Simulation summary

[r²SCAN] TaNdCa2O6 (space group P2_1): bulk modulus = 141 GPa